Simulation summary

GaAlInP3 [P3m1], P3m1 order with 50% unlike pairs | DFT-r2SCAN | calculated bandgap energy 1.67 eV
monoclinic ordered Hg0.5Zn0.5S [Cm, No. 8], -3% uniaxial strain along [010] | SCAN | calculated bandgap energy 0.66 eV
orthorhombic Ru5Ir3Ag2 [Cmmm, No. 65] | DFT-r2SCAN | calculated bandgap energy 0.00 eV
trigonal In2AlP2As [P3m1, No. 156], at 0.5 GPa | WC | calculated bandgap energy 0.74 eV